Computed values

We ran MS2 on AuAsTe (Cm) and found that its density of states within about 0.2 eV of the Fermi level is 0.332 states/eV per atom. When CaLaAg2As2 (P-3m1) (in the CaLaPd2As2 lattice) is calculated with optB88-vdW, the density of states within about 0.2 eV of the Fermi level is 0.353 states/eV per atom. When Nb2MoRu (P4/mmm) is calculated with vdW-DF2, the density of states within about 0.2 eV of the Fermi level is 0.501 states/eV per atom and the mean Fermi velocity is 5.098 10⁵ m/s. When RuSi2 (I4/mcm) is calculated with LDA, the density of states within about 0.2 eV of the Fermi level is 0.437 states/eV per atom. When InAl2PBi2 (P3m1) is calculated with LDA, the density of states within about 0.2 eV of the Fermi level is 0.157 states/eV per atom. We ran r²SCAN-L on HfNi4 (I4/m) (in the TaNi4 lattice) and found that its density of states within about 0.2 eV of the Fermi level is 1.044 states/eV per atom. When TiGaSi (Cmcm) (-0.8% uniaxial strain parallel to [010]) is calculated with rVV10, the density of states within about 0.2 eV of the Fermi level is 0.520 states/eV per atom. We ran PBEsol+SOC on D019 WCo3 (-3% biaxial strain parallel to (10-10)) and found that its density of states within about 0.2 eV of the Fermi level is 0.812 states/eV per atom, its largest spin moment on one atom is 0.269 μB and its largest orbital moment on one atom, in size is 0.011 μB. When Y3RhZn2 (P4/mmm) is calculated with BEEF-vdW, the density of states within about 0.2 eV of the Fermi level is 0.756 states/eV per atom. When YNi3Cu2 (P6/mmm) is calculated with r2SCAN, the density of states within about 0.2 eV of the Fermi level is 0.651 states/eV per atom. When Ba3Ca (P4/mmm) (on the lattice of Ba3Sr) is calculated with r2SCAN (remark: doubtful: the average over energy may be far from the value at the Fermi level itself, and can even change the other way), the density of states within about 0.2 eV of the Fermi level is 1.560 states/eV per atom. When Sr2Pt3Sn (R-3m) is calculated with PBEsol, the density of states within about 0.2 eV of the Fermi level is 0.503 states/eV per atom, the shear modulus (Hill average) is 41.74 GPa, the Young's modulus (Hill average) is 111.1 GPa, the elastic constant C11 is 177.6 GPa, the elastic constant C12 is 62.82 GPa and the elastic constant C13 is 80.33 GPa.